Simulation summary

GGA-PBEsol predicts that Mn substituted on the Sc site at the Al$_3$Sc (L1₂) Σ3 (112)[1$\bar{1}$0] symmetric tilt boundary (0.61 solute atoms per nm²) has a magnetic moment of the Mn solute of 2.29 μB.